Calculated properties

TM gives SrMg2InGe (space group I4mm, tetragonal) a density of states within about 0.4 eV of the Fermi energy of 0.297 states/eV per atom.